Calculated properties

Formula	Symmetry	Theory	Result
Rb2Se2	P-62m	r2SCAN+rVV10	electron DOS effective mass 0.81 m_0; effective density of states in the conduction band at 300 K 1.8e+19 cm^-3; energy separation to the next conduction band 0.16 eV; hole effective mass m_p* 2.5 m_0; hole DOS effective mass 5.1 m_0; 300 K effective density of valence-band states N_V 2.9e+20 cm^-3
tantalum pentoxide (Ta2O5)	C2	DFT-r2SCAN	electron DOS effective mass 2.0 m_0; effective density of states in the conduction band at 300 K 7e+19 cm^-3; energy separation to the next conduction band 1.16 eV; hole effective mass m_p* 1.1 m_0; hole DOS effective mass 1.7 m_0; 300 K effective density of valence-band states N_V 5.4e+19 cm^-3
RbRhH4	P-1	DFT-r2SCAN	electron DOS effective mass 1.9 m_0; effective density of states in the conduction band at 300 K 6.4e+19 cm^-3; energy separation to the next conduction band 0.82 eV; hole effective mass m_p* 1.7 m_0; hole DOS effective mass 9.3 m_0; 300 K effective density of valence-band states N_V 7.2e+20 cm^-3
GdAgZnP2	P3m1	DFT-r2SCAN	electron DOS effective mass 1.2 m_0; effective density of states in the conduction band at 300 K 3.5e+19 cm^-3; gap to the next-higher conduction band in the same spin channel 0.00 eV; hole effective mass m_p* 0.33 m_0; hole DOS effective mass 0.66 m_0; 300 K effective density of valence-band states N_V 1.3e+19 cm^-3
LiBa3NbO6	R-3c	DFT-r2SCAN	electron DOS effective mass 2.5 m_0; effective density of states in the conduction band at 300 K 1e+20 cm^-3; energy separation to the next conduction band 0.43 eV; hole effective mass m_p* 4.3 m_0; hole DOS effective mass 11 m_0; 300 K effective density of valence-band states N_V 9.2e+20 cm^-3
Rb2La2USe6	C2/m	r2SCAN+rVV10	electron DOS effective mass 13 m_0; effective density of states in the conduction band at 300 K 1.2e+21 cm^-3; gap to the next-higher conduction band in the same spin channel 0.15 eV; hole DOS effective mass 18 m_0; 300 K effective density of valence-band states N_V 2e+21 cm^-3; energy separation to the next valence band of the same spin 0.00 eV
K3Y(BO3)2	P-3m1	DFT-r2SCAN	electron DOS effective mass 0.60 m_0; effective density of states in the conduction band at 300 K 1.2e+19 cm^-3; energy separation to the next conduction band 2.03 eV; hole effective mass m_p* 2.0 m_0; hole DOS effective mass 3.6 m_0; 300 K effective density of valence-band states N_V 1.7e+20 cm^-3
C13H16FN5O2S2	P-1	r2SCAN+rVV10	electron DOS effective mass 11 m_0; effective density of states in the conduction band at 300 K 9.7e+20 cm^-3; energy separation to the next conduction band 0.00 eV; hole effective mass m_p* 24 m_0; hole DOS effective mass 14 m_0; 300 K effective density of valence-band states N_V 1.3e+21 cm^-3
Ag3IBr2	Imm2	r2SCAN+rVV10	electron DOS effective mass 0.22 m_0; effective density of states in the conduction band at 300 K 2.6e+18 cm^-3; energy separation to the next conduction band 3.03 eV; hole effective mass m_p* 1.2 m_0; hole DOS effective mass 2.2 m_0; 300 K effective density of valence-band states N_V 8.3e+19 cm^-3
BaAg2NpBr8	P-1	r2SCAN+rVV10	electron DOS effective mass 9.4 m_0; effective density of states in the conduction band at 300 K 7.3e+20 cm^-3; gap to the next-higher conduction band in the same spin channel 0.02 eV; exchange splitting between the conduction band minima of the two spin channels 0.64 eV; hole effective mass m_p* 4.0 m_0; hole DOS effective mass 6.1 m_0
NaMnVSe3	P21/m	DFT-r2SCAN	electron DOS effective mass 2.2 m_0; effective density of states in the conduction band at 300 K 8.3e+19 cm^-3; gap to the next-higher conduction band in the same spin channel 0.09 eV; hole effective mass m_p* 0.88 m_0; hole DOS effective mass 3.1 m_0; 300 K effective density of valence-band states N_V 1.4e+20 cm^-3
Fr2RuO2F4	C2/m	DFT-r2SCAN	electron DOS effective mass 11 m_0; effective density of states in the conduction band at 300 K 9.2e+20 cm^-3; energy separation to the next conduction band 0.03 eV; hole effective mass m_p* 32 m_0; hole DOS effective mass 30 m_0; 300 K effective density of valence-band states N_V 4.2e+21 cm^-3
Ba2Mn2PO3F7	P21/c	r2SCAN+U	electron DOS effective mass 0.53 m_0; effective density of states in the conduction band at 300 K 9.5e+18 cm^-3; gap to the next-higher conduction band in the same spin channel 0.88 eV; hole DOS effective mass 28 m_0; 300 K effective density of valence-band states N_V 3.7e+21 cm^-3; energy separation to the next valence band of the same spin 0.00 eV
K3(S2O7)(HSO4)	P21/c	DFT-r2SCAN	electron DOS effective mass 0.61 m_0; effective density of states in the conduction band at 300 K 1.2e+19 cm^-3; energy separation to the next conduction band 0.65 eV; hole effective mass m_p* 40 m_0; hole DOS effective mass 13 m_0; 300 K effective density of valence-band states N_V 1.2e+21 cm^-3
LuNpO4	P4/mmm	DFT-r2SCAN	electron DOS effective mass 2.4 m_0; effective density of states in the conduction band at 300 K 9.4e+19 cm^-3; gap to the next-higher conduction band in the same spin channel 0.82 eV; exchange splitting between the conduction band minima of the two spin channels 0.92 eV; hole effective mass m_p* 5.2 m_0; hole DOS effective mass 5.1 m_0
C12H9FN2O	Cc	r2SCAN+rVV10	electron DOS effective mass 13 m_0; effective density of states in the conduction band at 300 K 1.2e+21 cm^-3; energy separation to the next conduction band 0.00 eV; hole effective mass m_p* 16 m_0; hole DOS effective mass 13 m_0; 300 K effective density of valence-band states N_V 1.1e+21 cm^-3
Ba2Ni3F10	C2/m	r2SCAN+U	electron DOS effective mass 9.5 m_0; effective density of states in the conduction band at 300 K 7.4e+20 cm^-3; gap to the next-higher conduction band in the same spin channel 0.00 eV; hole effective mass m_p* 7.1 m_0; hole DOS effective mass 7.3 m_0; 300 K effective density of valence-band states N_V 4.9e+20 cm^-3
Ca2YAgTe4	P2/m	r2SCAN+rVV10	electron DOS effective mass 0.79 m_0; effective density of states in the conduction band at 300 K 1.8e+19 cm^-3; energy separation to the next conduction band 1.30 eV; hole effective mass m_p* 0.55 m_0; hole DOS effective mass 0.89 m_0; 300 K effective density of valence-band states N_V 2.1e+19 cm^-3
Na3NdY2S6	C2/m	DFT-r2SCAN	electron DOS effective mass 1.4 m_0; effective density of states in the conduction band at 300 K 4.2e+19 cm^-3; energy separation to the next conduction band 0.38 eV; hole effective mass m_p* 1.3 m_0; hole DOS effective mass 2.9 m_0; 300 K effective density of valence-band states N_V 1.3e+20 cm^-3
KScP2Se7	C2	r2SCAN+rVV10	electron DOS effective mass 1.1 m_0; effective density of states in the conduction band at 300 K 3e+19 cm^-3; energy separation to the next conduction band 0.40 eV; hole effective mass m_p* 1.2 m_0; hole DOS effective mass 2.7 m_0; 300 K effective density of valence-band states N_V 1.1e+20 cm^-3
Ag6ClF5	C2/m	DFT-r2SCAN	electron DOS effective mass 0.38 m_0; effective density of states in the conduction band at 300 K 5.9e+18 cm^-3; energy separation to the next conduction band 4.34 eV; hole effective mass m_p* 1.5 m_0; hole DOS effective mass 5.0 m_0; 300 K effective density of valence-band states N_V 2.8e+20 cm^-3
Pb2ZnPuO8	C2/m	DFT-r2SCAN	electron DOS effective mass 5.8 m_0; effective density of states in the conduction band at 300 K 3.5e+20 cm^-3; gap to the next-higher conduction band in the same spin channel 0.01 eV; hole effective mass m_p* 2.9 m_0; hole DOS effective mass 4.4 m_0; 300 K effective density of valence-band states N_V 2.3e+20 cm^-3
Mg6ZnVO8	P4/mmm	r2SCAN+U	electron DOS effective mass 0.37 m_0; effective density of states in the conduction band at 300 K 5.6e+18 cm^-3; gap to the next-higher conduction band in the same spin channel 1.83 eV; hole effective mass m_p* 4.0 m_0; hole DOS effective mass 5.5 m_0; 300 K effective density of valence-band states N_V 3.2e+20 cm^-3
potassium pentaselenide (K2Se5)	P2_12_12_1	r2SCAN+rVV10	electron DOS effective mass 1.4 m_0; effective density of states in the conduction band at 300 K 4.1e+19 cm^-3; energy separation to the next conduction band 0.26 eV; hole effective mass m_p* 3.3 m_0; hole DOS effective mass 5.2 m_0; 300 K effective density of valence-band states N_V 3e+20 cm^-3
NaCrV2O7	C2	r2SCAN+U	electron DOS effective mass 7.9 m_0; effective density of states in the conduction band at 300 K 5.6e+20 cm^-3; gap to the next-higher conduction band in the same spin channel 0.06 eV; hole effective mass m_p* 6.2 m_0; hole DOS effective mass 6.0 m_0; 300 K effective density of valence-band states N_V 3.7e+20 cm^-3
Fr3OsH7	Fmm2	DFT-r2SCAN	electron DOS effective mass 0.45 m_0; effective density of states in the conduction band at 300 K 7.7e+18 cm^-3; energy separation to the next conduction band 0.36 eV; hole effective mass m_p* 9.6 m_0; hole DOS effective mass 12 m_0; 300 K effective density of valence-band states N_V 1.1e+21 cm^-3
Tl2MnHf2S6	C2/m	DFT-r2SCAN	electron DOS effective mass 2.4 m_0; effective density of states in the conduction band at 300 K 9.1e+19 cm^-3; gap to the next-higher conduction band in the same spin channel 0.02 eV; hole effective mass m_p* 2.4 m_0; hole DOS effective mass 4.4 m_0; 300 K effective density of valence-band states N_V 2.3e+20 cm^-3
LiTl3Pa2Se6	C2/m	r2SCAN+rVV10	electron DOS effective mass 2.2 m_0; effective density of states in the conduction band at 300 K 8.2e+19 cm^-3; gap to the next-higher conduction band in the same spin channel 0.09 eV; hole DOS effective mass 17 m_0; 300 K effective density of valence-band states N_V 1.8e+21 cm^-3; energy separation to the next valence band of the same spin 0.05 eV
KNiInF6	P-31c	r2SCAN+U	electron DOS effective mass 0.44 m_0; effective density of states in the conduction band at 300 K 7.4e+18 cm^-3; gap to the next-higher conduction band in the same spin channel 0.54 eV; exchange splitting between the conduction band minima of the two spin channels 0.06 eV; hole DOS effective mass 29 m_0; 300 K effective density of valence-band states N_V 3.8e+21 cm^-3
Ba4AsI5	C2/m	r2SCAN+rVV10	electron DOS effective mass 0.89 m_0; effective density of states in the conduction band at 300 K 2.1e+19 cm^-3; energy separation to the next conduction band 0.37 eV; hole effective mass m_p* 3.0 m_0; hole DOS effective mass 4.9 m_0; 300 K effective density of valence-band states N_V 2.7e+20 cm^-3
BaCdS2	Pnma	r2SCAN+rVV10	electron DOS effective mass 0.34 m_0; effective density of states in the conduction band at 300 K 4.9e+18 cm^-3; energy separation to the next conduction band 0.24 eV; hole effective mass m_p* 0.98 m_0; hole DOS effective mass 1.9 m_0; 300 K effective density of valence-band states N_V 6.8e+19 cm^-3
TlCaMnCl6	P-3	r2SCAN+U+rVV10	electron DOS effective mass 2.6 m_0; effective density of states in the conduction band at 300 K 1.1e+20 cm^-3; gap to the next-higher conduction band in the same spin channel 3.43 eV; hole effective mass m_p* 3.9 m_0; hole DOS effective mass 9.7 m_0; 300 K effective density of valence-band states N_V 7.5e+20 cm^-3